crystal & symmetry & system & theory & remark & result & observed \\
\hline
tetragonal WO3 & P4/ncc & (100) surface, 13.2 Å film & DFT-PBEsol & - & electron affinity 7.50 eV & WO3 (P21/c): electron affinity 6.4 eV \\
WMoN$_{2}$ & No. 156 & - & DFT-PBEsol & - & volume 11.5 Å³ per atom & - \\
Fe$_{3}$Co$_{2}$ & - & film with its surfaces parallel to the (0001) planes, ≈8-Å-thick layer, film plane {111} in the underlying cubic frame, outermost Co exchanged for Pd & DFT-PBE & - & density of states within about 0.2 eV of the Fermi level 0.979 states/eV per atom; spin polarisation near the Fermi level -71.40 %; largest spin moment on one atom 2.884 μB & - \\
aluminum phosphate(1 0 0) & No. 82 & film 10.1 angstroms in thickness & PBE+D3(BJ) & - & electron affinity 4.50 eV & - \\
VMoC & No. 119 & - & PET-OMAD-S (machine-learned potential) & - & elastic constant C44 74.74 GPa & - \\
aluminum telluride & No. 146 & $\mathrm{v_{Te}}^{×}$ defect (site 1 of 4), Al-rich limit, 30-atom supercell & r²SCAN+D3(BJ) & - & formation energy 0.87 eV & - \\
zinc-blende tin carbide(1 1 0) & - & slab thickness 5.3 Å, H-passivated & WC & - & electron affinity 2.34 eV & - \\
ferroelectric LiNbO3 & R3c & (11-20) surface, 5.2 Å film & HSE06@PBE & - & ionization potential 7.51 eV & - \\
Na$_{6}$S$_{2}$O$_{8}$FCl & No. 225 & $\mathrm{Cl_{S}}^{×}$ defect, supercell size: 36 atoms, reference: pure elements & PET-OMat-S (machine-learned potential) & - & formation energy 8.05 eV & - \\
Al$_{2}$TeSe & - & $\mathrm{Bi_{Te}}$ defect in a sheet, on 1 of 9 sublattice sites & PBE+D3(BJ) & doubtful & work function 4.83 eV & - \\
gray As & R-3m & sheet, 2 layers & r²SCAN+rVV10 & - & ionization potential 4.34 eV & - \\
CoCu$_{3}$(1 1 1) & No. 221 & film 4.1 angstroms in thickness & DFT-PBEsol & - & density of states within about 0.2 eV of the Fermi level 1.227 states/eV per atom; spin polarisation near the Fermi level -72.88 %; largest spin moment on one atom 1.591 μB & - \\
CdSnS$_{2}$ & No. 160 & - & r²SCAN+D3(BJ) & - & calculated band gap 0.98 eV & - \\
LuGa$_{3}$ & - & film with its surfaces parallel to the (111) planes, around 10 angstroms thick, outermost gallium swapped out for indium & PBE+D3(BJ) & doubtful & density of states within about 0.2 eV of the Fermi level 0.468 states/eV per atom & - \\
HgZnSnSe$_{2}$S$_{2}$ & No. 5 & - & DFT-PBEsol & - & mean distance from S to its 3 nearest neighbours 2.438 Å; mean distance from Se to its 3 nearest neighbours 2.551 Å & - \\
zinc metastannate & No. 12 & - & DFT-PBE & - & shear modulus (Hill average) 33.20 GPa; Young's modulus (Hill average) 86.51 GPa; Poisson's ratio (Hill average) 0.303; longitudinal speed of sound in a polycrystal 4.649 km/s; transverse speed of sound in a polycrystal 2.473 km/s & - \\
Ge$_{4}$SSe$_{3}$ & - & $\mathrm{v_{Se}}^{×}$ defect (site 2 of 3) in a sheet, supercell size: 32 atoms, reference: pure elements & DFT (LDA) & doubtful & formation energy 2.12 eV & - \\
ThTe2I2 & C2/m & sheet, 2 layers & DFT-HSE06 & - & calculated smallest direct gap 1.874 eV & - \\
Ga$_{5}$P$_{4}$As & No. 8 & - & DFT-PBE & - & volume 21.4 Å³ per atom & - \\
Zr$_{2}$NbCN$_{2}$ & No. 44 & - & optB88-vdW & doubtful: it includes the strain energy of another functional's geometry & formation energy -1.50 eV per atom & - \\
SrCuSb & No. 194 & $\mathrm{v_{Sr}}^{×}$ defect, calculated in a cell of 24 atoms & DFT-r2SCAN & - & density of states within about 0.4 eV of the Fermi level 0.295 states/eV per atom & - \\
SnPtSSe3 & P3m1 & Br substituting for S, 1 in 4 & r²SCAN+D3(BJ) & - & density of states within about 0.4 eV of the Fermi level 0.154 states/eV per atom & - \\
HfZrN & No. 31 & - & PET-OMAD-S (machine-learned potential) & without LO-TO splitting & highest zone-center phonon frequency 509 cm⁻¹ & - \\
Na$_{2}$Li$_{4}$InSb(10$\bar{1}$0) & No. 166 & film 6.9 angstroms in thickness & DFT-PBEsol & - & work function 3.13 eV & - \\
C15 NaPt$_{2}$ & - & $\mathrm{v_{Pt}}^{×}$ defect, calculated in a cell of 24 atoms & DFT-r2SCAN & - & mean outward shift of the defect site's first shell of neighbours 0.054 Å; largest shift of a host atom 0.096 Å & - \\
Mg4AsBr3Cl2 & P-62m, #189 & point defect Cu(Mg) (next to 2 As and 3 Br), with 25% copper & DFT-HSE06 & - & calculated gap between filled and empty levels 0.000 eV & - \\
LiCu3 & I4/mmm & neutral Cu vacancy (site 2 of 2), 32-atom cell & DFT-PBEsol & doubtful & density of states within about 0.4 eV of the Fermi level 0.317 states/eV per atom & - \\
Cd$_{2}$Hg$_{3}$Se$_{2}$Te$_{3}$ & No. 8 & - & DFT-PBE & - & shear modulus (Hill average) 13.48 GPa; Young's modulus (Hill average) 36.12 GPa; Poisson's ratio (Hill average) 0.339; longitudinal speed of sound in a polycrystal 2.878 km/s; transverse speed of sound in a polycrystal 1.419 km/s; elastic Debye temperature 146.6 K & - \\
GeSi$_{2}$N$_{4}$(0 1 0) & No. 11 & film 4.4 angstroms in thickness & DFT-PBEsol & - & calculated band gap 0.67 eV & - \\
Ga$_{5}$AlN$_{6}$ & No. 156 & $\mathrm{As_{N}}$ defect (site 6 of 6), on 1 of 18 sublattice sites & DFT-PBE & - & lattice constant a 3.248 Å; lattice constant c 15.87 Å; mean distance from the doped site to its 4 nearest neighbours 2.303 Å; change in volume per atom 4.411 % & - \\
MoOSe & P213 & (001) surface, 11.1 Å film & DFT-PBEsol & doubtful: the cells may differ in a second way, such as a distortion that only some of them made, so their differences needn't come from the stated change & work function 4.97 eV & - \\
RuCuAl$_{4}$(1 0 0) & No. 97 & film 6.0 angstroms in thickness & DFT-PBE & - & mean distance to the nearest neighbour 2.514 Å; distance between the film's outermost nuclei 4.737 Å; shortest distance between two atoms 2.495 Å & - \\